r²SCAN gives Pd3Ag [Cmmm] a transverse elastic wave velocity in the polycrystal of 2.116 km s⁻¹ and a θD from the mean sound velocity of 284.5 K. LDA gives Co3Ni4 [C2/m] a DOS near EF (about ±0.2 eV) of 1.159 states/eV per atom, a spin polarisation in the vicinity of the Fermi level of -71.42 % and a largest on-site spin moment of 1.598 μ_B. r²SCAN predicts that orthorhombic AgCNS [Pnnm, No. 58] has a longest C bond length in the first coordination shell of 1.172 angstrom. PET-OMAD-S (machine-learned potential) gives MgCdZnPbS4 [I-4, No. 82] a bulk modulus B0 of 55 GPa. AM05 predicts that NiZnAs [Pmn21, No. 31] has a calculated energy band gap of 0.00 eV. SCAN predicts that Ba2ZrPbO6 [P4/mmm, No. 123] (remark: without LO-TO splitting) has a highest Γ-point phonon frequency of 707 1/cm. PET-OMat-S (machine-learned potential) gives MnPd2Sb [Fm-3m, No. 225] (constrained to the MnNi2Sb lattice) a lowest optical phonon frequency at Γ (imaginary shown as negative) of 170.4 1/cm. AM05 predicts that Al7N2P5 [I-4m2, No. 119] has an average electron effective mass of 0.24 m₀. HSE06 predicts that CsCl-type PdAl (+0.5% strain applied along the [111] axis) has a DOS near EF (about ±0.2 eV) of 0.259 states/eV per atom, a mean Fermi velocity ⟨vF⟩ of 12.73 10⁵ m/s, an E_strain of 0.232 meV per atom and an axial stress under uniaxial loading (tensile positive) of 0.924 GPa. rVV10 gives NiOF3 [C2/m, No. 12] a volume of 12.2 Å^3/atom. AM05 predicts that Ni2AuZn [I4/mmm, No. 139] (-2.25% (001) biaxial strain) (remark: doubtful: the average over energy may be far from the value at the Fermi level itself, and can even change the other way) has a DOS near EF (about ±0.2 eV) of 0.915 states/eV per atom. MACE-MPA-0 (machine-learned potential) predicts that ScTi5Fe4Cu2 [I4/mmm, No. 139] has a single-crystal elastic constant C44 of 58.25 GPa, an isotropic Poisson ratio (VRH) of 0.319, a polycrystalline longitudinal sound velocity of 5.809 km s⁻¹, a transverse elastic wave velocity in the polycrystal of 2.993 km s⁻¹ and a θD from the mean sound velocity of 416.5 K.